Simulation summary

Calculations on Ga2NbSbO8 [Cm] with GGA-PBEsol (remark: doubtful) yield a directional harmonic mean hole mass ⟨1/mh*⟩⁻¹ of 7.218 m0.
With HSE06@PBE, we obtain for a sheet of SbNbC2 (remark: doubtful) an E_vac − E_CBM of 4.79 eV.